[r2SCAN+D3(BJ)] CaF2 (P42/mnm): calculated VBM–CBM gap = 7.50 eV; vs experimental value: CaF2 (fluorite, Fm-3m): band gap 12.0 eV
[r²SCAN] MgCo2Al3 (P4/mmm): calculated VBM–CBM gap = 0.00 eV
[HSE06] ordered SnS0.5Se0.5Te (C2): calculated VBM–CBM gap = 1.15 eV
[HSE06] Ti2GaC (R-3m): calculated VBM–CBM gap = 0.00 eV
[HSE06] La6Tl3In (Pmm2): calculated VBM–CBM gap = 0.00 eV
[HSE06] AgPSnS4 (Imma): calculated VBM–CBM gap = 0.64 eV
[PBEsol+D3(BJ)] MgAgCl3 (R-3), +3% biaxial strain in the (0001) plane: calculated VBM–CBM gap = 3.16 eV
[r2SCAN+D3(BJ)] ZnSiN2 (R3m), at 5 GPa: calculated VBM–CBM gap = 1.32 eV
[r²SCAN] W4AlB (I422): calculated VBM–CBM gap = 0.00 eV
[HSE06] LaZnSn2Si (I4mm): calculated VBM–CBM gap = 0.00 eV
[HSE06] ordered Ta0.5Nb0.5Cr2 (F-43m): calculated VBM–CBM gap = 0.00 eV
[HSE06] AcAgOS (P4/nmm): calculated VBM–CBM gap = 2.18 eV